Computed values

bare Co(0001), Cl atom (bonded to Zr, and to Co of the surface; one of 2 alike) of intact adsorbed ZrCl4, coverage 1.19 per nm²; PBEsol ΔSCF on r2SCAN+rVV10 geometries (remark: not checked against measurements); core-level Cl 2p3/2 binding-energy shift (relative to Cl bonded to Zr in gaseous ZrCl4, after adding the adsorbate-free surface's work function) -2.41 eV
fluorinated monoclinic HfO2(-111), with 18.3 F per nm², Cl atom (in a molecule with no bond to the surface; bonded to 2 F) of intact adsorbed ClF3, coverage 0.76 per nm²; HSE06 ΔSCF on r2SCAN+rVV10 geometries (remark: not checked against measurements; the surface is metastable, as it has a lower form; partly dissociated, with a bond stretched by over 18%; a bond of the surface opens; less sure, as electrons probably drifted into a level that the hole pulls down; a charge-transfer final state, so the main line may lie higher; functionals disagree widely); core-level Cl 2p3/2 binding-energy shift (relative to Cl bonded to 3 F in gaseous ClF3) -0.02 eV